DFT results

With CCSD(T)//ωB97X-D3(BJ), we obtain for the gas-phase dissociative ionization e⁻ + TiMeF3 → TiMeF2 + F⁺ + 2 e⁻ (remark: not checked against measurements) a thermochemical threshold energy at 0 K of 23.43 eV. Calculations on the gas-phase dissociative ionization e⁻ + GaMe2(OSiMe3) → GaMe2⁺ + OSiMe3 + 2 e⁻ with ωB97M-V//ωB97X-D3(BJ) (remark: not checked against measurements) yield a thermochemical threshold energy at 0 K of 10.72 eV.